K2Sc2SnO6 (space group No. 12) by r2SCAN shifted to the HSE06 gap -> onset of direct absorption at 1 per μm 5.52 eV, calculated onset above band gap 0.20 eV, onset of direct absorption at 10 per μm 5.85 eV, direct absorption at 589 nm 0.00 per μm, efficiency of an ideal solar cell 0.5 μm thick by direct absorption 0.0 %
LaCr(AsO4)2 (space group No. 164) by r2SCAN+U shifted to the HSE06 gap -> onset of direct absorption at 1 per μm 5.17 eV, calculated onset above band gap 0.36 eV, onset of direct absorption at 10 per μm 5.74 eV, direct absorption at 589 nm 0.00 per μm, efficiency of an ideal solar cell 0.5 μm thick by direct absorption 0.0 %
GdYAg2O4 (space group No. 164) by r2SCAN shifted to the HSE06 gap -> onset of direct absorption at 1 per μm 4.49 eV, calculated onset above band gap 0.64 eV, onset of direct absorption at 10 per μm 4.57 eV, direct absorption at 589 nm 0.00 per μm, efficiency of an ideal solar cell 0.5 μm thick by direct absorption 0.0 %
V2Te2O9 (space group Fdd2) by r2SCAN shifted to the HSE06 gap -> onset of direct absorption at 1 per μm 3.72 eV, calculated onset above band gap 0.13 eV, onset of direct absorption at 10 per μm 4.14 eV, direct absorption at 589 nm 0.00 per μm, efficiency of an ideal solar cell 0.5 μm thick by direct absorption 0.6 %